First-principles data

With r2SCAN with HSE06 band edges, we obtain for interstitial O in Bi2(SeO3)3 (P21/c) (remark: further charges may be stable) a charge-state transition level (0/-2) referenced to the VBM of 2.68 eV and a charge-state transition level (0/-2) under the CBM of 2.10 eV. Calculations on a native O interstitial in α-alumina (R3̄c, #167) with r2SCAN (remark: the host may rearrange around O_i(+2)) yield a charge-state transition level (+2/+1) referenced to the VBM of -0.36 eV.